First-principles data

At the SevenNet-l3i5+D3(BJ) (machine-learned potential) level, CdI2-type HfS₂ shows a B0 of 46 GPa. Experimentally, it has a bulk modulus of 31.9 GPa.
According to r²SCAN+D3(BJ), NbW₃S₈ in Cm (uniaxial strain ∥ [010]: -1%) has an a of 11.18 Å, a lattice parameter b of 6.376 Å, a c-axis lattice parameter of 6.321 Å, a mass density of 6.941 g/cc, an average nearest-neighbor distance ⟨dNN⟩ of 2.405 Å and a smallest first-neighbour distance of tungsten of 2.400 Å.
At the PBEsol level, HfRuTiN₃ in Imm2 shows a ΔEf of -1.17 eV per atom.
According to PBEsol, InGa₂As₃ in P3m1 (biaxially strained by -0.8% in the (101̄0) plane) (remark: without LO-TO splitting) has a highest-frequency Γ mode without LO–TO splitting of 258 1/cm.
At the PBE level, rock salt YbS shows an ε∞ (isotropic average) of 5.178, a directionally averaged long-wavelength refractive index of 2.276 and a birefringence Δn (ne − no) of 0.000.
According to PET-MAD-S 1.6 (machine-learned potential), RbGaCuP₂ in P4̄m2 has an average volume per atom of 24.7 Å^3/atom.
At the r2SCAN level, rock salt NaBr (under 6 GPa) shows an a of 5.597 Å, a mass density of 3.899 g/cc, an average nearest-neighbor distance ⟨dNN⟩ of 2.798 Å, a smallest first-neighbour distance of bromine of 2.798 Å, a maximum distance from Br to its first-shell neighbors of 2.798 Å and a volume change of -16.02 %. Experimentally, NaBr (Fm-3m) at ambient pressure has a density of 3.2 g/cm³ (single crystal, 293 K). Experimentally, NaBr (rock-salt (B1), Fm-3m) at ambient pressure has a = 5.96 Å (298 K).
According to LDA, In2AsSb in P-4m2 has a ΔEf of -0.12 eV per atom.
At the rVV10 level, CoPS₃ in C2/m shows a net magnetization of 0.20 μB/atom.
According to WC, AlWMo in Imm2 (under 4 GPa) has an electronic DOS in a window of about ±0.2 eV centered on the Fermi energy of 0.634 states/eV per atom and an average Fermi velocity of 4.898 10⁵ m/s.
At the r2SCAN level, CaHf2O5 in Cmcm (+1.5% biaxial strain in the (001) plane, other dimensions held) shows an average nearest-neighbor distance ⟨dNN⟩ of 2.066 Å, a smallest first-neighbour distance of hafnium of 1.984 Å and a maximum distance from Hf to its first-shell neighbors of 2.312 Å.
According to PBEsol, Cd3PSb in Pmm2 has an electronic DOS in a window of about ±0.2 eV centered on the Fermi energy of 0.185 states/eV per atom.
At the HSE06 level, ordered Cd₀.₅Hg₀.₅S in P6̄m2 shows a calculated minimum vertical band gap of 0.894 eV.
According to PBE+D3(BJ), CuBr₂ in P4/mmm has a mass density of 4.172 g/cc, an average nearest-neighbor distance ⟨dNN⟩ of 2.398 Å, an a of 4.797 Å, a c-axis lattice parameter of 3.864 Å and an average distance from the Br site to its 2 nearest neighbors of 2.398 Å. Experimentally, CuBr2 (monoclinic, C2/m) has a density of 4.77 g/cm³ (298 K).
According to LDA, a sheet of TiSeTe has a lowest optical-branch frequency at the BZ center (negative for an imaginary mode) of 72.97 1/cm.
According to PET-OMAD-S (machine-learned potential), ZrTiVN in P6̄m2 (biaxially strained by -3% in the (0001) plane) has an E_strain of 26.10 meV per atom and an average in-plane stress (tensile positive) of -10.31 GPa.